Zn6TlNaK2O8 (P2_1, #4), temperature: 400 by r²SCAN -> κL along c at 400 K (r2SCAN-BTE) 1.20 W/m·K